Task: estimate the r2SCAN result for the 9 O atoms (those within 4 Å of the defect) at interstitial H (charge -1; as H on metal; nearest metals Zn at 1.6 Å, Zn at 1.6 Å, Zn at 2.8 Å, Zn at 2.9 Å and Zn at 3.2 Å) in amorphous ternary oxide containing gallium and zinc in a mole ratio of 1 to 5 (remark: not checked against measurements; a learned potential made the glass; usually not the lowest form at this charge; includes a lasting rearrangement of the glass; without the cell's charged background, about 0.2 eV higher per unit of positive charge).
Answer: mean initial-state ΔEB(O 1s) relative to the same atoms with no defect -0.14 eV

Task: estimate the r2SCAN result for the 12 non-hydroxyl O atoms (those within 4 Å of the defect) at interstitial H (charge -1; as a hydroxyl; nearest metals Zn at 2.4 Å, Ga at 2.4 Å, In at 2.7 Å, Zn at 2.8 Å and Zn at 2.8 Å) in a-InGaZnO (In:Ga:Zn = 1:3:2) (remark: not checked against measurements; a learned potential made the glass; metals trap two of the electrons, and in HSE06 such forms are almost never as stable as charge +1; without the cell's charged background, about 0.2 eV higher per unit of positive charge).
Answer: mean initial-state ΔEB(O 1s) relative to the same atoms with no defect -0.04 eV

Q: What does r2SCAN give for the 13 O atoms (those within 4 Å of the defect) at an O vacancy holding one H (charge +1; as H on metal; the missing O was bonded to 3 Ga; nearest metals Ga at 1.7 Å, Ga at 2.7 Å, Ga at 2.8 Å, Ga at 3.1 Å and Ga at 3.4 Å) in amorphous ternary oxide containing gallium and zinc in a mole ratio of 5 to 1 (remark: not checked against measurements; a learned potential made the glass; without the cell's charged background, about 0.2 eV higher per unit of positive charge)?
A: The mean initial-state ΔEB(O 1s) relative to the same atoms with no defect is -0.05 eV.